Computed values

Calculations on ordered Ga0.5Al1.5S3 (R3) with HSE06+D3(BJ) yield a computed band gap of 2.8 eV.
With PBEsol, we obtain for Ru2Rh3Co3 (P3m1) (+2% biaxial strain in the (0001) plane) a net moment of 0.8 μB per atom.
With MACE-MPA-0 (machine-learned potential), we obtain for WNbS3Te (P-6m2) (remark: doubtful: it includes the strain energy of another functional's geometry) an energy of formation of -0.7 eV per atom.
Calculations on Ni4In7Sb (R3m) with PBE yield a density of 7.889 g/cm³, a mean distance to the nearest neighbour of 2.672 Å, a lattice constant a of 4.422 Å, a lattice constant c of 43.28 Å and a mean distance from the Ni site to its 8 nearest neighbours of 2.708 Å.
Calculations on Y3NbO7 (Cmmm) (at 20 GPa) with r2SCAN yield a lattice constant a of 7.019 Å, a lattice constant b of 10.11 Å, a lattice constant c of 3.760 Å, a density of 5.868 g/cm³, a mean distance to the nearest neighbour of 2.035 Å and a shortest distance from Nb to its first shell of neighbours of 1.880 Å.
With PBEsol, we obtain for ordered Sn0.5Si0.5O2 (F-43m) (at 1.5 GPa) a volume of 22 Å³ per atom.
Calculations on CSi3 (R3m) (-2.4% biaxial strain in the (0001) plane) with GFN1-xTB (tight binding) yield a volume of 16 Å³ per atom.
Calculations on TaSnS4 (P-3m1) with PBE+D3(BJ) yield an energy of formation of -0.7 eV per atom.
Calculations on GaAlN2 (P3m1) with PBE+D2 yield a volume of 11 Å³ per atom.
With SevenNet-l3i5 (machine-learned potential), we obtain for HfTa2TiO8 (Cmmm) (remark: without LO-TO splitting) a top optical phonon of 683 cm⁻¹.
Calculations on ordered Sc0.5Al0.5N (P3m1) with PW91 yield a computed band gap of 3.3 eV.
With PBE, we obtain for rock-salt PbSe (Fm-3m) (+1.6% biaxial strain in the (001) plane) a lowest optical phonon at the zone centre (negative if imaginary) of -30.33 cm⁻¹.
With revTPSS, we obtain for zinc-blende Si0.5Ge0.5 (F-43m) an energy relative to the P3m1 structure of 7.80 meV/atom.
With MACE-MPA-0 (machine-learned potential), we obtain for ScTaO4 (Cmmm) a lowest optical phonon at the zone centre (negative if imaginary) of 17.15 cm⁻¹.
Calculations on ordered CaSe0.25Te0.75 (P-4m2) with MACE-MPA-0 (machine-learned potential) yield an elastic constant C11 of 20.42 GPa, an elastic constant C12 of 62.23 GPa, an elastic constant C13 of 16.81 GPa, an elastic constant C33 of 8.44 GPa and an elastic constant C44 of -0.74 GPa.
Calculations on MgZnGe2O6 (Cm) with r2SCAN (remark: doubtful) yield a hole mass (harmonic mean over directions) of 1.927 m_e.
With PBEsol, we obtain for AlGaF6 (R-3) (+2.25% biaxial strain in the (0001) plane, other dimensions held) a computed smallest direct gap of 5.457 eV.
With PBEsol, we obtain for matlockite-type SmOCl (-0.8% biaxial strain in the (110) plane) a net moment of 1.7 μB per atom.
Calculations on ordered Hf0.75Zr0.25O2 (I-42m) (+1.5% biaxial strain in the (100) plane) with PBE yield a computed smallest direct gap of 4.464 eV.
With PBE, we obtain for Zn5SSe2Te2 (R3m) a hole mass (harmonic mean over directions) of 0.199 m_e.
Calculations on InAl5N6 (Cm) (-1% uniaxial strain along [100]) with PET-OMAD-S (machine-learned potential) yield a volume of 11 Å³ per atom.
With PBEsol, we obtain for CoNi4Si10 (Immm) (+2.4% biaxial strain in the (001) plane, other dimensions held) a mean distance to the nearest neighbour of 2.337 Å, a shortest distance from Si to its first shell of neighbours of 2.319 Å and a longest distance from Si to its first shell of neighbours of 2.376 Å.
With PBE, we obtain for V2N (P-3m1) a lowest optical phonon at the zone centre (negative if imaginary) of 219.9 cm⁻¹.
Calculations on Ge11Si (P3m1) with MACE-MPA-0 (machine-learned potential) (remark: without LO-TO splitting) yield a top optical phonon of 345 cm⁻¹.
With PET-OMat-S (machine-learned potential), we obtain for cubic TaC (-2% biaxial strain in the (001) plane) a lowest optical phonon at the zone centre (negative if imaginary) of 479.5 cm⁻¹.
Calculations on ZrNb3C4 (R-3m) (+3% biaxial strain in the (0001) plane) with PBE yield a lattice constant a of 3.302 Å, a lattice constant c of 30.84 Å, a density of 7.148 g/cm³, a mean distance to the nearest neighbour of 2.290 Å, a shortest distance from Nb to its first shell of neighbours of 2.278 Å and a longest distance from Nb to its first shell of neighbours of 2.286 Å.
Calculations on Ta2VN3 (P-6m2) with PET-MAD-S 1.6 (machine-learned potential) yield a lowest optical phonon at the zone centre (negative if imaginary) of 123.2 cm⁻¹.
With PBEsol, we obtain for PbHfO3 (I4/m) an energy of formation of -2.6 eV per atom.
With PBE, we obtain for ordered Ge1.5Si1.5N4 (P-6) (+1% uniaxial strain along [0001]) a volume of 12 Å³ per atom.
With PBE, we obtain for Cr3CoPdNi (P4mm) (remark: doubtful) a density of states within about 0.2 eV of the Fermi level of 1.265 states/eV per atom, a spin polarisation near the Fermi level of 10.19 % and a largest spin moment on one atom of 2.369 μB.
With GW (G0W0 from PBE), we obtain for ordered Zn0.5Hg0.5S (P-4m2) (+1.5% uniaxial strain along [100]) a computed band gap of 1.1 eV.
With r2SCAN, we obtain for HfZrGe2O8 (I-4) (-3% biaxial strain in the (001) plane, other dimensions held) a mean in-plane stress, positive in tension of -21.24 GPa.